Th2As3S [P21/m, no. 11]
functional: r2SCAN
formation energy: -1.53 eV per atom

titanium dioxide [Cmce, no. 64]
functional: HSE06
calculated band gap: 3.56 eV
experiment: TiO2 (phase not stated): band gap 3.2 eV (bulk)